Computed values

[hybrid DFT (HSE06)] Rb2Na(O2)4 (C2/m): size of the largest magnetic moment inside any oxygen atomic sphere = 0.46 Bohr magnetons
[hybrid DFT (HSE06)] hexagonal CaMnO3 (P6322): size of the largest magnetic moment inside any manganese atomic sphere = 2.59 Bohr magnetons [measured: CaMnO3 (perovskite, Pnma): ordered moment 2.6 μB (for Mn, neutron diffraction)]
[hybrid DFT (HSE06)] WO(PO4) (Fddd): size of the largest magnetic moment inside any tungsten atomic sphere = 0.42 Bohr magnetons
[hybrid DFT (HSE06)] cubic Cs2CaCoCl6 (Fm-3m): size of the largest magnetic moment inside any cobalt atomic sphere = 2.71 Bohr magnetons